UFeSi2 (Cmcm) by DFT-r2SCAN → magnetization M 0.0 μ_B/atom
Zr-Mn-Be compound ZrMnBe (Imma, #74) by r2SCAN+rVV10 → magnetization M 0.0 μ_B/atom
Ac2HfSe4S (Pbam) by r2SCAN+rVV10 → magnetization M 0.0 μ_B/atom
Tb2Mg2Ru (I4/mmm) by DFT-r2SCAN (remark: 4f moments left out) → magnetization M 0.0 μ_B/atom
magnesium cadmium sulfide (MgCdS2) (Pmc2_1, #26) by r2SCAN+rVV10 → magnetization M 0.0 μ_B/atom
TlSi2BTe6 (P1, #1) by HSEsol → magnetization M 0.0 μ_B/atom
SrMg2As2 (I4/mmm) by HSEsol → magnetization M 0.0 μ_B/atom
Na2Fe(SO4)2 (C2/c, #15) by DFT-r2SCAN → magnetization M 0.0 μ_B/atom